DFT results

1. Ca3Ag2AuPSb2 (space group Amm2): HSE (remark: doubtful: it includes the strain energy of another functional's geometry) mixing enthalpy with respect to P-62m Ca3Ag3PSb2 and P-62m Ca3Au3PSb2 -2.219 meV per atom